formula  space group  system  theory  remark  surface energy [J/m2]
Al6 Au2 Pd1  No. 71  (001)-oriented surface, slab thickness = 19.0 Å  MS0  doubtful: it includes the strain energy of another functional's geometry  1.4